Calculated properties

| compound | space group | system | method | remark | CBM depth below vacuum [eV] |
|---|---|---|---|---|---|
| WMo₂S₄Te₂ | Cm, monoclinic | two-dimensional (2D) nanosheet, thickness 1 layer | SOGGA | - | 3.67 |
| SnGeO3 | P21/c | sheet, 1 layer | r²SCAN | - | 3.31 |
| BeCdSSe | P3m1, trigonal | (112̄0) surface plane, thickness t = 13.3 Å | r²SCAN | - | 3.46 |
| KNaZnSe₂ | - | film with its surfaces parallel to the (001) planes, ~8 Å thick, indexed on the ordered crystal's axes, outermost Se replaced by S | HISS | - | 2.06 |
| SnGeO₄ | C2/m, monoclinic | (001) surface plane, thickness t = 22.3 Å | LDA | - | 6.15 |
| BaPb₂F₅I | P4/nmm, tetragonal | (100) surface plane, thickness t = 6.0 Å | HSE | - | 2.94 |
| CaRhSiN | P4/nmm, tetragonal | (100) surface plane, thickness t = 3.9 Å | HSE | - | 3.24 |
| Pb₄AsI₅ | C2/m, monoclinic | (100) surface plane, thickness t = 9.6 Å | LAK | - | 3.65 |
| Na₃Ca₂BiO₆ | Fddd, orthorhombic | (001) surface plane, thickness t = 5.0 Å | LAK | - | 2.21 |
| K₂NiF₄ | I4/mmm, tetragonal | (001) surface plane, thickness t = 19.4 Å | sX-LDA | not the ground state | 0.70 |
| ScNbO4 | C2/m | (110) surface, 7.4 Å film | HISS+SOC | - | 2.58 |
| CsBiSTe | R3m, rhombohedral | (112̄0) surface plane, thickness t = 6.5 Å | GGA-PBEsol | - | 3.55 |
| Sn2NiF6 | P-3 | sheet, 2 layers | HISS | - | 2.47 |
| RaF₂ | Fm3̄m, cubic | (110) surface plane, thickness t = 4.5 Å | HSE | - | 0.89 |
| B₅PAs₃Sb | R3m, rhombohedral | (112̄0) surface plane, thickness t = 6.8 Å | MS-PBEl | - | 4.58 |
| PbAt₂ | P6₃mc, hexagonal | two-dimensional (2D) nanosheet, 4 ML | r2SCAN+rVV10 | - | 3.87 |